Calculations on Rb2 Sb1 Sc1 Te4 in P2/m with r2SCAN meta-GGA yield a bulk modulus of 30 GPa. Calculations on H2 K1 O3 P1 Te1 in Cm with MACE-MPA-0 (machine-learned potential) yield a bulk modulus of 20 GPa.